Calculated properties

Q: What does r2SCAN give for GeSiC (Imm2, #44) (+1.5% uniaxial deformation along [100])?
A: The cell volume per atom is 14.4 Å^3/atom.

Q: What does PBEsol give for NaSmO2 (I41/amd, #141)?
A: The net magnetization is 1.25 Bohr magnetons per atom.

Task: estimate the r2SCAN result for tetragonal SrC2 (I4/mmm) (-2.4% biaxial strain in the (110) plane).
Answer: E_strained − E_unstrained 11.79 meV per atom and average in-plane normal stress (+ tensile, − compressive) -4.333 GPa

Q: What does HSE06 give for NbRu3 (P63/mmc, #194)?
A: The cell volume per atom is 14.3 Å^3/atom.

Q: What does r²SCAN+SOC give for body-centered tetragonal gallium?
A: The average DOS within approximately ±0.2 eV of the Fermi level is 0.333 states/eV per atom, the avg. Fermi velocity vF is 18.22 10⁵ m/s, the ħω_p (directional average) is 12.99 eV, the ab-plane unscreened plasma frequency is 12.68 eV, the intraband plasma frequency ωp (E ∥ c) is 13.58 eV and the product of resistivity and electron mean free path, averaged over directions is 5.448 10⁻¹⁶ Ω m².

Task: estimate the PBEsol result for Sc10CuAu (I4/mmm, #139).
Answer: spin polarization near the Fermi level 2.87 %

Q: What does PBEsol give for GaAl3N3As (Pm, #6) (+1.6% strain along [100], no Poisson relaxation) (remark: without LO-TO splitting)?
A: The highest Γ-point phonon frequency is 691 cm-1.

Task: estimate the HISS result for NbW2Mo9 (Immm, #71) (biaxially strained by -0.75% in the (010) plane).
Answer: computed band gap Eg 0.00 eV

Task: estimate the SG4 result for HfPt3S8 (P-3m1, #164) (biaxially strained by -1.5% in the (0001) plane).
Answer: computed band gap Eg 0.32 eV

Q: What does PBEsol+DMFT give for ZnV2N4 (Fd-3m, #227)?
A: The largest long-lived d-shell local moment in the paramagnetic state is 0.043 μB and the largest instantaneous d-shell moment m_inst is 1.544 μB.

Q: What does r2SCAN give for zinc hexafluorozirconate (R-3, #148)?
A: The low-frequency dielectric constant is 6.7.

Task: estimate the PBEsol result for Mg5In (P-62m, #189).
Answer: room-temperature resistivity 7.4 micro-ohm cm